Simulation summary

formula & space group & functional & remark & result \\
\hline
rhombohedral Ni$_{2}$Fe$_{3}$Ti(PO$_{4}$)$_{6}$ & R3 & r²SCAN+U & - & plasma frequency 0.73 eV; rms Fermi velocity 0.94 ×10⁵ m/s; resistivity times mean free path 92.5 ×10⁻¹⁶ Ω m²; lowest plasma frequency 0.52 eV; highest plasma frequency 0.81 eV; resistivity times mean free path along best axis 76.6 ×10⁻¹⁶ Ω m² \\
tetragonal Hf$_{2}$AuSb$_{3}$ & P$\bar{4}$m2 & DFT (r2SCAN) & - & plasma frequency 4.41 eV; rms Fermi velocity 6.08 ×10⁵ m/s; resistivity times mean free path 17.7 ×10⁻¹⁶ Ω m²; lowest plasma frequency 2.41 eV; highest plasma frequency 5.12 eV; resistivity times mean free path along best axis 14.3 ×10⁻¹⁶ Ω m² \\
La8Au2In & C2/m & DFT (r2SCAN) & - & mean Bader charge (La) 0.74 e; mean Bader charge (Au) -2.08 e; mean Bader charge (In) -1.74 e \\
monoclinic ordered CuBr$_{0.5}$Cl$_{1.5}$ & C2/m & r²SCAN+rVV10 & - & electron mass (along b) 0.89 m_e; electron mass (at 7° from c) 33 m_e \\
LiSr2RuN4 & P21/m & r²SCAN shifted to the HSE06 gap & - & refractive index at long wavelengths 3.97; electronic permittivity 15.8; refractive index at 589 nm 2.28; birefringence at long wavelengths 1.186; birefringence at 589 nm 1.282; onset of direct absorption at 1 per μm 0.91 eV \\
tetragonal HfNiAl$_{5}$ & P4/mmm & DFT (r2SCAN) & - & states at Fermi level with spin-orbit coupling 0.33 per eV per atom; cohesive energy with spin-orbit coupling 4.53 eV/atom \\
orthorhombic Sc$_{2}$Zn$_{7}$ & Cmcm & DFT (r2SCAN) & - & electrons per atom (filled shells, Sc 3d) 2.3; band centre from the Fermi level (filled shells, Sc 3d) -1.86 eV; electrons per atom (filled shells, Zn 3d) 10; band centre from the Fermi level (filled shells, Zn 3d) -7.82 eV \\
tetragonal Ba$_{6}$Fe$_{25}$S$_{27}$ & P$\bar{4}$m2 & DFT (r2SCAN) & - & electron mass (in the ab plane) 5.1 m_e; electron mass (along c) 1.6 m_e \\
BaPd2Sn5 & Immm & DFT (r2SCAN) & - & reflectance (450 nm) 61 %; reflectance (550 nm) 66 %; reflectance (633 nm) 69 %; reflectance (650 nm) 69 % \\
Sr2HoCu2GaO7 & Ima2 & DFT (r2SCAN) & - & elastic constant (C44) 71.4 GPa; elastic constant (C55) 50.3 GPa; elastic constant (C66) 53.2 GPa \\
SrCuZnSi2 & I-4m2 & DFT (r2SCAN) & - & energy of formation -0.38 eV/atom \\
NaCuP2O7 & Cc & r²SCAN shifted to the HSE06 gap & - & refractive index at 589 nm (at 41° from c) 2.27; refractive index at 589 nm (at 15° from a) 2.40; refractive index at 589 nm (along b) 2.47 \\
orthorhombic Ba$_{2}$MnSnTe$_{5}$ & Cmc2$_{1}$ & r²SCAN+rVV10 & - & mean Bader basin volume (Ba) 28.4 Å³; mean Bader basin volume (Mn) 16.4 Å³; mean Bader basin volume (Sn) 25.2 Å³; mean Bader basin volume (Te) 44.1 Å³ \\
monoclinic LiTlPaS$_{4}$ & P2$_{1}$/m & hybrid DFT (HSE06) & - & computed band gap with spin-orbit coupling 0.00 eV \\
monoclinic C$_{36}$H$_{42}$Cr & C2 & hybrid DFT (HSE06) & - & computed band gap 2.96 eV \\
orthorhombic IrCu$_{5}$Al$_{6}$ & Immm & DFT (r2SCAN) & - & interband ε2 (3 eV) 14; interband ε2 (5 eV) 7.0 \\
cubic BaSrYSbO$_{6}$ & F$\bar{4}$3m & DFT (r2SCAN) & - & mean Bader charge (Ba) 1.58 e; mean Bader charge (Sr) 1.65 e; mean Bader charge (Y) 2.21 e; mean Bader charge (Sb) 3.07 e; mean Bader charge (O) -1.42 e \\
hexagonal Gd(CO$_{3}$)F & P$\bar{6}$2m & r²SCAN shifted to the HSE06 gap & - & onset of direct absorption at 1 per μm 6.89 eV; computed onset above band gap 0.40 eV; onset of direct absorption at 10 per μm 8.56 eV; direct absorption at 589 nm 0.00 per μm; efficiency of an ideal solar cell 0.5 μm thick by direct absorption 0.0 % \\
monoclinic Hf$_{5}$ZrN$_{5}$ & C2/m & DFT (r2SCAN) & metallic, and in good metals electrons carry most of the heat & electronic thermal conductivity by Wiedemann Franz at 300 K 20 W/(m K); bulk over shear modulus 1.74; longitudinal sound speed 5.89 km/s; transverse sound speed 3.36 km/s; mean sound speed 3.73 km/s; Debye temperature 477 K; minimum lattice thermal conductivity 1.3 W/(m K) \\
tetragonal ordered NiIn$_{0.5}$Ga$_{0.5}$ & P4/mmm & DFT (r2SCAN) & - & energy of formation -0.24 eV/atom \\
tetragonal Ca$_{2}$YMgO & P4/mmm & DFT (r2SCAN) & - & field gradient Vzz (Ca) 0.47 ×10²¹ V/m²; field gradient's asymmetry (Ca) 0.52; quadrupole coupling size (Ca) 0.461 MHz; highest NQR line (Ca) 0.096 MHz; field gradient Vzz (Y) -12.3 ×10²¹ V/m²; field gradient's asymmetry (Y) 0.00 \\
Ag8Sb5As3S16 & P1 & DFT (r2SCAN) & - & mean Bader charge (Ag) 0.46 e; mean Bader charge (Sb) 1.24 e; mean Bader charge (As) 0.84 e; mean Bader charge (S) -0.77 e \\
Li₂ThI₆ & P-31c & r²SCAN+rVV10 & - & computed least direct gap 3.57 eV; computed band gap with spin-orbit coupling 3.16 eV \\
GaTeSe2 & Pm & r²SCAN+rVV10 & - & energy of formation -0.35 eV/atom \\
monoclinic ScZrMnSi$_{2}$ & C2/m & DFT (r2SCAN) & - & energy of formation -0.79 eV/atom \\
tetragonal Ti$_{4}$CoGe & P4/mcc & DFT (r2SCAN) & - & energy of formation -0.37 eV/atom \\
triclinic Sr$_{2}$WN$_{3}$ & P$\bar{1}$ & DFT (r2SCAN) & - & electrons per atom (filled shells, W 5d) 3.9; band centre from the valence band top (filled shells, W 5d) -4.05 eV; electrons per atom (filled shells, N 2p) 4.3; band centre from the valence band top (filled shells, N 2p) -3.39 eV \\
tetragonal ordered Rh$_{2}$As$_{0.5}$P$_{0.5}$ & P4/mmm & DFT (r2SCAN) & - & reflectance (450 nm) 50 %; reflectance (550 nm) 49 %; reflectance (633 nm) 49 %; reflectance (650 nm) 49 % \\
Sc3MgIr4 & R-3m & DFT (r2SCAN) & - & mean Bader charge (Sc) 1.62 e; mean Bader charge (Mg) 1.62 e; mean Bader charge (Ir) -1.62 e \\
rhombohedral K$_{3}$B$_{6}$O$_{10}$Br & R3m & DFT (r2SCAN) & - & field gradient Vzz (K) 1.54 ×10²¹ V/m²; field gradient's asymmetry (K) 0.36; quadrupole coupling size (K) 2.25 MHz; highest NQR line (K) 1.15 MHz; field gradient Vzz (Br) -2.58 ×10²¹ V/m²; field gradient's asymmetry (Br) 0.00 \\
orthorhombic LaSc$_{2}$NiRh$_{2}$Sn$_{3}$ & Amm2 & DFT (r2SCAN) & - & plasma frequency 3.10 eV; rms Fermi velocity 4.05 ×10⁵ m/s; resistivity times mean free path 22.7 ×10⁻¹⁶ Ω m²; lowest plasma frequency 2.13 eV; highest plasma frequency 4.35 eV; resistivity times mean free path along best axis 12.1 ×10⁻¹⁶ Ω m² \\
monoclinic ordered CoAs$_{0.25}$P$_{0.75}$ & Pm & DFT (r2SCAN) & - & volume 11.8 Å³/atom \\